PET-MAD-S 1.6 (machine-learned potential) gives Y2Bi2AsCl (P3m1, trigonal) (remark: doubtful: it includes the strain energy of another functional's geometry) a formation energy of -0.81 eV/atom.
PET-OMat-S (machine-learned potential) gives TlRbSn2I6 (P4/mmm, tetragonal) a formation energy of -0.81 eV/atom.
PBEsol gives Ag4In4Se7S (R3m, rhombohedral) a formation energy of -0.33 eV/atom.
As measured, ZrO2 (phase not stated) has a formation enthalpy of -1096.7 kJ/mol. RPBE predicts that ZrO2 (P4_2/nmc, tetragonal) (remark: doubtful: it includes the strain energy of another functional's geometry) has a formation energy of -3.14 eV/atom.
PET-OMAD-S (machine-learned potential) predicts that ZnSiN2 (R3m, rhombohedral) has a formation energy of -0.63 eV/atom.
LAK predicts that SnSi3CGe3 (Cm, monoclinic) (remark: doubtful: it includes the strain energy of another functional's geometry) has a formation energy of 0.25 eV/atom.
PBEsol gives Sr2PbNbO6 (P4/mmm, tetragonal) (remark: doubtful: it includes the strain energy of another functional's geometry) a formation energy of -2.37 eV/atom.
SevenNet-l3i5 (machine-learned potential) gives Pb2TiSnO6 (P4/mmm, tetragonal) a formation energy of -1.82 eV/atom.